Al2In2NAsSb2 [#42]
functional: r²SCAN-L
remark: doubtful: it includes the strain energy of another functional's geometry
formation enthalpy: -0.25 eV per atom

ScPtCuIn [F-43m]
functional: PBEsol
formation enthalpy: -0.66 eV per atom

Li2MgC2O6 [R-3m]
functional: PBEsol
formation enthalpy: -1.92 eV per atom

Au2Ag3 [#166]
functional: r²SCAN+rVV10
formation enthalpy: -0.05 eV per atom

SnGe3SSe3 [R3m]
functional: PBEsol
formation enthalpy: -0.29 eV per atom

HgPdAu6 [I4/mmm]
functional: SCAN
remark: doubtful: it includes the strain energy of another functional's geometry
formation enthalpy: -0.04 eV per atom

Mg5ZnO6 [#10]
functional: r2SCAN
formation enthalpy: -2.80 eV per atom

Pd6Ge2Si [#189]
functional: MACE-MPA-0 (machine-learned potential)
formation enthalpy: -0.61 eV per atom

In2SiO [I-42d]
functional: MACE-MPA-0 (machine-learned potential)
formation enthalpy: -0.44 eV per atom

HgPSeS2 [#12]
functional: PET-OMAD-S+D3(BJ) (machine-learned potential)
formation enthalpy: -0.23 eV per atom

Sc3In2AlN6 [#164]
functional: PBEsol
formation enthalpy: -1.12 eV per atom

BeZnSe2 [#26]
functional: PBEsol
formation enthalpy: -0.72 eV per atom

AuSiAs [#160]
functional: RPA@r²SCAN
formation enthalpy: -0.05 eV per atom

Ca4TeSeF4 [#65]
functional: PET-MAD-S 1.6+D3(BJ) (machine-learned potential)
formation enthalpy: -3.41 eV per atom

K4Na2PAs [#187]
functional: r2SCAN
formation enthalpy: -0.46 eV per atom

CuIn2SnBi [#156]
functional: optB88-vdW
formation enthalpy: 0.11 eV per atom

Ca2TlInBr5Cl [#1]
functional: r2SCAN
formation enthalpy: -1.87 eV per atom

Mg3GaN [#221]
functional: vdW-DF2
formation enthalpy: -0.45 eV per atom

AlB3SbAs3 [#6]
functional: PBEsol
formation enthalpy: 0.10 eV per atom

TaNbBi2O10 [#38]
functional: r2SCAN
formation enthalpy: -1.70 eV per atom

Ge3Si2C [P3m1]
functional: r2SCAN
formation enthalpy: 0.34 eV per atom

V6RhGa [Pm-3]
functional: PBEsol
formation enthalpy: -0.29 eV per atom

Cd3Mg2Te5 [#119]
functional: PBEsol
formation enthalpy: -0.55 eV per atom

Sc3Ir2Ag [#123]
functional: HSE06
formation enthalpy: -0.95 eV per atom

W2RuN [P-6m2]
functional: LDA
formation enthalpy: -0.29 eV per atom

CaAuInGa [#12]
functional: PBEsol
formation enthalpy: -0.60 eV per atom

ZnSc2GeN4 [#82]
functional: PBEsol
formation enthalpy: -0.95 eV per atom

CaPbCdO2I2 [#8]
functional: LDA
remark: doubtful: it includes the strain energy of another functional's geometry
formation enthalpy: -1.68 eV per atom

Pb3SeTe2 [#164]
functional: WC
formation enthalpy: -0.47 eV per atom

LiZn3 [#194]
functional: r²SCAN+SOC
formation enthalpy: -0.16 eV per atom

WIn2PO8 [#65]
functional: MS1
formation enthalpy: -1.72 eV per atom

LiScSSe [#156]
functional: mBEEF
formation enthalpy: -1.86 eV per atom